When the (11-20) surface of CdInAlO4 in R3m (6.6 Å film) is calculated with DFT-PBEsol, the theoretical band gap Eg is 1.33 eV.
When the (11-20) surface of ilmenite-type MgGeO3 in R-3 (4.9 Å film) is calculated with DFT-PBE, the ionisation energy is 6.82 eV.
We ran PBE+D3(BJ) on substitutional arsenic on the sulfur site (site 1 of 2) in 4H-SnS2 (on 1 of 16 sublattice sites) and found that its ΔE_sub is 2.05 eV.
We ran revPBE+D3 on the (110) surface of zinc blende GaAs in No. 216 (16.3 Å thick film) and found that its EA is 3.83 eV. In the lab, the (110) surface of GaAs (F-43m) shows an electron affinity of 4.07 eV (single crystal, (110) face, photoelectric threshold minus gap).
When Nb3TaAl8 in Cm is calculated with DFT-r2SCAN (remark: doubtful: it includes the strain energy of another functional's geometry), the ΔEf is -0.37 eV/atom.
We ran DFT-HSE06 on zircon ErVO4 and found that its maximum spin magnetic moment on a single atom is 2.965 μB.
When ScCu3In2O6 in No. 12 is calculated with DFT-PBE (remark: doubtful: it includes the strain energy of another functional's geometry), the ΔEf is -1.47 eV/atom.
We ran DFT (LDA) on substitutional aluminum on the platinum site (site 3 of 3) in Co4Pt3Pd in No. 47 (Al doping level: 16.7%) and found that its density of states within about 0.4 eV of the Fermi energy is 1.303 states/eV per atom, its DOS spin polarization near EF is -50.17 %, its net μ_spin per cell is 14.72 μB and its maximum spin magnetic moment on a single atom is 1.609 μB.
When AlB4N5 in No. 160 is calculated with DFT-PBE, the theoretical maximum gap around the Fermi energy is 2.795 eV and the theoretical energy separation between the highest filled and lowest empty states is 2.795 eV.
When K2WBrCl5 in No. 107 is calculated with DFT-PBEsol (remark: doubtful: it includes the strain energy of another functional's geometry), the ΔEf is -1.33 eV/atom.
When the (100) surface of Mo3B2 in No. 127 (12.1 Å thick film) is calculated with DFT-r2SCAN, the density of states within about 0.2 eV of the Fermi energy is 0.510 states/eV per atom.
We ran PBE+D3(BJ) on the (110) surface of tetragonal SiS2 (12.0 Å thick film) and found that its EA is 4.31 eV.